r²SCAN run on monoclinic In₄N₂PSb (space group Cm) finished: DOS near E_F (about ±0.2 eV) = 0.159 states/eV per atom
HSEsol run on NiRu2 (space group P-3m1) finished: DOS near E_F (about ±0.2 eV) = 0.964 states/eV per atom, average electron speed at the Fermi level = 5.184 10⁵ m/s
DFT-LDA run on L21 MnPd₂In, (001)-plane biaxial strain: -1.5% finished: DOS near E_F (about ±0.2 eV) = 0.524 states/eV per atom, average electron speed at the Fermi level = 6.010 10⁵ m/s, spin polarization ratio near the Fermi energy = -28.03 %, maximum local spin moment = 3.663 μB, strain-induced change in total energy = 0.766 meV/atom, mean in-plane stress (negative in compression) = 0.025 GPa; vs lab value: unstrained MnPd2In (cubic, Fm-3m): ordered moment = 4.3 μB (for Mn, 4.2 K)
DFT-LDA run on orthorhombic CdSbP (space group I2₁2₁2₁) finished: DOS near E_F (about ±0.2 eV) = 0.012 states/eV per atom